{"formula": "bare Ru(0001)", "case": "C atom (bonded to 3 H and S) of intact adsorbed MeSO3H, coverage 0.99 per nm²", "xc": "r2SCAN+rVV10", "remark": "at best metastable, as a reacted form is lower", "C–H bond length [Å]": 1.09, "C–S bond length [Å]": 1.75, "height h above the top non-H atom of the adsorbate-free slab [Å]": 4.6}
{"formula": "thermal Ir ALD on Ir(111) with CpIr(C2H4)2 as the precursor and NH3 as the co-reactant", "case": "doses: 10 Pa for 2 s then 100 Pa for 10 s, with 5 s purges", "xc": "a mean-field microkinetic model on rev-vdW-DF2 (worse than guessing on published processes)", "remark": "this model missed its lab check; the model has no sink for the precursor's carbon, so any that stays limits growth; self-limited growth", "net GPC (Ir, 400 °C) [atoms/nm²]": 2.0}
{"formula": "pristine NiAl(110)", "case": "surface Al atom (bonded to 6 Ni and 4 Al, and to O of the adsorbate; 0.1 Å above the adsorbate-free surface's top heavy atom; one of 2 alike) beside intact adsorbed CF3COOH, θ = 1.08 nm⁻²", "xc": "RPBE ΔSCF on r2SCAN+rVV10 geometries", "remark": "its lab check passed, but had no case like this; its calibration, in a metal, may not carry over", "aluminum 2p3/2 electron binding energy below the Fermi level after calibration against a single experimental peak [eV]": 72.72}
{"formula": "cassiterite (SnO2)", "case": "fluorine atom occupying an oxygen lattice site (F_O), q = +1, defect density 1×10²⁰ cm⁻³, without phonon-carrier scattering", "xc": "r2SCAN + T-matrix and Boltzmann transport", "remark": "this method missed its lab check on dopants that give free carriers; the defect's scattering is probably a little low", "300 K lattice thermal conductivity k_⊥c [W/m·K]": 37.4, "κ_L ∥ c at 300 K [W/m·K]": 54.2}